Simulation summary

ordered Hg0.8Zn0.2Se0.4Te0.6 (Imm2, no. 44), neutral vacant tellurium site (site 1 of 3), 30-atom cell; HSE; calculated largest gap near EF 0.839 eV; calculated highest occupied to lowest unoccupied eigenvalue gap 0.839 eV
In3Ga3PSb5 (Cm, no. 8); HSE; calculated largest gap near EF 0.464 eV; calculated highest occupied to lowest unoccupied eigenvalue gap 0.464 eV
In2GaPAs2 (P1), neutral Ga-on-In antisite (site 2 of 3), 36-atom cell; HSEsol; calculated largest gap near EF 0.760 eV; calculated highest occupied to lowest unoccupied eigenvalue gap 0.760 eV
Sr2As (I4/mmm), Bi substituting for As, 1 in 10; PBEsol0 (remark: doubtful); calculated largest gap near EF 0.398 eV; calculated highest occupied to lowest unoccupied eigenvalue gap 0.398 eV